Simulation summary

Crystal  Space group  Functional  Result  measured
ordered Hf₀.₅Ti₀.₅N  R3̄m  GGA-PBEsol  E_f -1.95 eV per atom  -
AlB2-type molybdenum diboride  -  r²SCAN  unit-cell parameter a 3.023 Å; c 3.309 Å; calculated density 7.456 g/cm³; average nearest-neighbor distance ⟨dNN⟩ 1.965 Å  a = 3.04, c = 3.06 Å (C32, 68 at% B), density 7780 kg/m³, or 7.78 g/cm³ (AlB2 type)